When Bi<sub>4</sub>Se<sub>3</sub>Te<sub>3</sub> (No. 160) (+1.6% uniaxial strain along [11-20]) is calculated with HSE06+D3, the volume is 32 Å³ per atom.
We ran rev-vdW-DF2 on TiHfSn2S8 (P2/m) (on the lattice of TiVSn2S8) and found that its density of states within about 0.4 eV of the Fermi level is 0.203 states/eV per atom.
When RbGeCl<sub>3</sub> (No. 63) is calculated with PBEsol, the hole mass (harmonic mean over directions) is 0.502 m_e, the shear modulus (Hill average) is 12.34 GPa, the Young's modulus (Hill average) is 32.04 GPa, the energy relative to the R-3 structure is -0.05 meV/atom and the Poisson's ratio (Hill average) is 0.298.
When Nb4WMo3 (P4/mmm) is calculated with PET-MAD-S 1.6 (machine-learned potential), the volume is 17 Å³ per atom.
When Sc<sub>3</sub>GeN<sub>2</sub> (No. 194) (at 3 GPa) is calculated with PET-MAD-S 1.6 (machine-learned potential), the volume is 14 Å³ per atom.
When SrCuSn (No. 194) is calculated with HSE06, the density of states within about 0.2 eV of the Fermi level is 0.544 states/eV per atom.
When IrNi<sub>7</sub>Ge<sub>4</sub> (No. 164) is calculated with SevenNet-0 (machine-learned potential), the volume is 12 Å³ per atom.
We ran GFN1-xTB (tight binding) on Si<sub>2</sub>CN<sub>4</sub> (No. 41) (-3% biaxial strain in the (010) plane) and found that its volume is 14 Å³ per atom.
When AgCu2 (Cmcm) (+3% shear strain between [100] and [010]) is calculated with AM05, the theoretical band gap is 0.0 eV.
When CaCo<sub>2</sub>Ge<sub>2</sub> (No. 139) is calculated with MS0, the density of states within about 0.4 eV of the Fermi level is 0.366 states/eV per atom.
We ran r²SCAN+D3(BJ) on NbPt<sub>4</sub>Se<sub>8</sub>Te<sub>2</sub> (No. 156) (+0.8% biaxial strain in the (0001) plane) and found that its density of states within about 0.4 eV of the Fermi level is 0.321 states/eV per atom, its energy relative to the unstrained cell is 1.362 meV/atom and its mean in-plane stress, positive in tension is 1.159 GPa.
We ran PET-OMat-S (machine-learned potential) on EuLaPd<sub>2</sub>As<sub>2</sub> (No. 164) (remark: without LO-TO splitting) and found that its top optical phonon is 203 cm⁻¹.